| crystal | space group | case | method | binding energy of chains in HSE06+MBD-FI [meV/Å] |
|---|---|---|---|---|
| AlPS4 | P-42c | scheme: MBD-FI, parts: chains | HSE06+MBD-FI | 82 |